Computed values

DFT (r2SCAN) predicts that orthorhombic ScMgGa4 in Immm has a mean Bader charge (Sc) of 1.43 e, a mean Bader charge (Mg) of 1.56 e and a mean Bader charge (Ga) of -0.75 e. DFT (r2SCAN) gives Rb2K2F5 in Cmce a mean Bader charge (Rb) of 0.90 e, a mean Bader charge (K) of 0.88 e and a mean Bader charge (F) of -0.71 e. r2SCAN+U predicts that orthorhombic Ho2CuB8O16 in Pbam has a mean Bader charge (Ho) of 2.32 e, a mean Bader charge (Cu) of 1.30 e, a mean Bader charge (B) of 2.44 e and a mean Bader charge (O) of -1.59 e. DFT (r2SCAN) predicts that LaAg(CO3)2 in C2/c has a mean Bader charge (Ag) of 0.71 e, a mean Bader charge (La) of 2.32 e, a mean Bader charge (C) of 2.37 e and a mean Bader charge (O) of -1.29 e. DFT (r2SCAN) predicts that orthorhombic SrSn2F11 in Cmmm has a mean Bader charge (Sr) of 1.79 e, a mean Bader charge (Sn) of 2.86 e and a mean Bader charge (F) of -0.68 e. r2SCAN+rVV10 predicts that monoclinic LiSeH·H2O in C2/m has a mean Bader charge (Li) of 0.90 e, a mean Bader charge (O) of -1.32 e, a mean Bader charge (H) of 0.36 e and a mean Bader charge (Se) of -0.67 e. DFT (r2SCAN) predicts that orthorhombic ThRu2P2 in Pnma has a mean Bader charge (Th) of 1.84 e, a mean Bader charge (Ru) of -0.31 e and a mean Bader charge (P) of -0.61 e. r2SCAN+rVV10 predicts that monoclinic Ca2ScHfBi4 in P2/m has a mean Bader charge (Ca) of 1.39 e, a mean Bader charge (Sc) of 1.54 e, a mean Bader charge (Hf) of 1.57 e and a mean Bader charge (Bi) of -1.47 e. DFT (r2SCAN) predicts that orthorhombic Pd8AuGe2 in Immm has a mean Bader charge (Pd) of -0.10 e, a mean Bader charge (Au) of -0.20 e and a mean Bader charge (Ge) of 0.52 e. r2SCAN+rVV10 gives triclinic P4S10 in P-1 a mean Bader charge (P) of 1.66 e and a mean Bader charge (S) of -0.66 e. DFT (r2SCAN) predicts that cubic Nb3AuGa in P213 has a mean Bader charge (Nb) of 0.57 e, a mean Bader charge (Au) of -1.51 e and a mean Bader charge (Ga) of -0.20 e. DFT (r2SCAN) gives ZnV4S8 in F-43m a mean Bader charge (Zn) of 0.96 e, a mean Bader charge (V) of 1.57 e and a mean Bader charge (S) of -0.90 e. DFT (r2SCAN) predicts that tetragonal BaPdCuSi2 in I-4m2 has a mean Bader charge (Ba) of 1.23 e, a mean Bader charge (Pd) of -0.73 e, a mean Bader charge (Cu) of -0.13 e and a mean Bader charge (Si) of -0.18 e. r2SCAN+rVV10 predicts that monoclinic Na3Cd2NpSe6 in C2/m has a mean Bader charge (Na) of 0.85 e, a mean Bader charge (Cd) of 0.91 e, a mean Bader charge (Np) of 1.92 e and a mean Bader charge (Se) of -1.05 e. r2SCAN+U gives rhombohedral Cs2Cu3SnF12 in R-3m a mean Bader charge (Cs) of 0.95 e, a mean Bader charge (Cu) of 1.45 e, a mean Bader charge (Sn) of 2.82 e and a mean Bader charge (F) of -0.76 e. r2SCAN+U gives CsBa2PuO5 in Immm a mean Bader charge (Cs) of 0.83 e, a mean Bader charge (Ba) of 1.54 e, a mean Bader charge (Pu) of 2.53 e and a mean Bader charge (O) of -1.29 e. DFT (r2SCAN) predicts that ScSbO4 in Cmmm has a mean Bader charge (Sc) of 2.15 e, a mean Bader charge (Sb) of 3.08 e and a mean Bader charge (O) of -1.31 e. r2SCAN+rVV10 predicts that Ba4SbP in P4/mmm has a mean Bader charge (Ba) of 1.10 e, a mean Bader charge (Sb) of -2.21 e and a mean Bader charge (P) of -2.08 e. DFT (r2SCAN) gives rhombohedral La6RhIrIn2 in R-3 a mean Bader charge (La) of 1.25 e, a mean Bader charge (Rh) of -1.73 e, a mean Bader charge (Ir) of -1.97 e and a mean Bader charge (In) of -1.89 e. DFT (r2SCAN) gives rhombohedral Sr3YPt8 in R3m a mean Bader charge (Sr) of 1.36 e, a mean Bader charge (Y) of 1.82 e and a mean Bader charge (Pt) of -0.74 e. DFT (r2SCAN) predicts that trigonal SrBiNpO6 in P-31c has a mean Bader charge (Sr) of 1.70 e, a mean Bader charge (Bi) of 2.00 e, a mean Bader charge (Np) of 2.88 e and a mean Bader charge (O) of -1.10 e. DFT (r2SCAN) gives tetragonal Mg3InGa2 in P4/mmm a mean Bader charge (Mg) of 1.49 e, a mean Bader charge (In) of -1.22 e and a mean Bader charge (Ga) of -1.63 e. DFT (r2SCAN) predicts that rhombohedral Pt3Au2 in R-3m has a mean Bader charge (Pt) of -0.04 e and a mean Bader charge (Au) of 0.05 e. r2SCAN+rVV10 gives monoclinic ZrCl3 in C2/m a mean Bader charge (Zr) of 1.99 e and a mean Bader charge (Cl) of -0.66 e.